Calculated properties

With DFT-PBEsol, we obtain for CaCu2Al (R-3m, rhombohedral) a bulk modulus K of 61 GPa. Calculations on Li2TaBiSe6 (R-3, rhombohedral) with DFT-HSE06 (remark: doubtful: it includes the strain energy of another functional's geometry) yield a ΔEf of -0.6 eV atom⁻¹. With DD-RSH-CAM, we obtain for Y2TaNbO8 (P2, monoclinic) (lattice fixed to that of In2TaNbO8) a calculated min. direct gap of 6.541 eV and a median optical excitation energy of 11.50 eV. With PBEsol+SOC, we obtain for Y2TiCoSi2 (P-4m2) a calculated electronic band gap of 0.0 eV. Calculations on germanium carbide (GeC) (P3m1, trigonal) (under 6 GPa) with DFT-HSE06 yield a mean atomic volume of 12 Å³/atom. With MACE-MPA-0 (machine-learned potential), we obtain for TiV5Mo2 (I4/mmm, tetragonal) a min. optical phonon freq. at Γ (imag. as negative) of 163.8 cm^-1. With PET-OMat-S (machine-learned potential), we obtain for CaMnCl6 (R-3) a mean atomic volume of 25 Å³/atom. Calculations on TaW6Ru (P4/mmm, tetragonal) with PET-OMat-S (machine-learned potential) yield a ΔEf of 0.0 eV atom⁻¹. Calculations on RhCo7 (Fm-3m, cubic) with DFT-r2SCAN (remark: doubtful: it includes the strain energy of another functional's geometry) yield a ΔEf of 0.0 eV atom⁻¹. With DFT-r2SCAN, we obtain for triuranium silicide (U3Si) (I4/mcm, tetragonal) (+2.4% (100) biaxial strain) a c lattice constant of 8.740 Å, a mass per unit volume of 15.74 g/cc, a mean NN distance of 2.881 Å, a min. U–1NN distance of 2.862 Å, a distance from U to its farthest first-shell neighbor of 3.235 Å and a lattice strain perpendicular to the (100) planes of -1.327 %. As measured, unstrained U3Si (I4/mcm) has a density of 15.6 g/cm³. As measured, unstrained U3Si (U3Si type, body-centered tetragonal, I4/mcm) has a = 6.029, c = 8.697 Å. With DFT-PBEsol, we obtain for MnIrZn4 (C2/m, monoclinic) (+0.5% [100] uniaxial strain) a total magnetic moment per atom of 0.0 Bohr magnetons per atom. With B1WC, we obtain for Mg2Cd2ZnSe5 (P1, triclinic) (lattice fixed to that of Mg2Cd2ZnS5) a calculated min. direct gap of 2.799 eV.